Calculated properties

## 6H-BN (P63mc)
r2SCAN+rVV10 results
smallest vertical gap to the next band up among states near the conduction band edge: 0.12 eV
effective electron mass m_n* in the direction of lowest mass: 0.48 m0
effective electron mass m_n* in the direction of largest mass: 1.58 m0
abs(E_c↑ − E_c↓): 0.00 eV
interband spacing to the next-higher band at the electron band edge: 0.38 eV
minimum VB1–VB2 splitting over states near the VBM: 0.00 eV

## silicon disulfide (P21/c, monoclinic)
r2SCAN+rVV10 results
smallest vertical gap to the next band up among states near the conduction band edge: 0.81 eV
effective electron mass m_n* in the direction of lowest mass: 0.38 m0
effective electron mass m_n* in the direction of largest mass: 0.88 m0
abs(E_c↑ − E_c↓): 0.00 eV
interband spacing to the next-higher band at the electron band edge: 0.95 eV
minimum VB1–VB2 splitting over states near the VBM: 0.00 eV